First-principles data

According to DFT (r2SCAN), a Mg2In(110) slab (space group No. 63) has a work function of 3.76 eV.
At the DFT (r2SCAN) level, Pb2PdF6 (space group No. 12) shows a mean atomic volume of 16.6 Å^3/atom.